Computed values

We ran r2SCAN with semicore states on an O atom (bonded to 1 Ga and 3 Zn at 1.95 to 2.18 Å) in a-InGaZnO4 (cooling rate 3 K/ps) (quenched sample no. 2, free of defects) (remark: such values missed their lab check; a learned potential made the glass) and found that its quadrupole coupling C_Q of ¹⁷O is -2.85 MHz.